Computed values

We ran r2SCAN on hafnium tetrafluoride (P21/c) and found that its cohesive energy with spin-orbit coupling is 5.98 eV/atom. In experiments on HfF4 (C2/c), the cohesive energy is 5.97 eV per atom (heats of formation).